DFT results

Crystal, Symmetry, Case, Method, Theoretical E_gap [eV]
rhombohedral ordered AlP₀.₅As₀.₅, "R3m, rhombohedral", -1.6% isotropic strain within the (10-10) plane, GW (G0W0@r2SCAN), 2.1
orthorhombic Co₃Ni₃RuTi, "Amm2, orthorhombic", -, r²SCAN, 0.0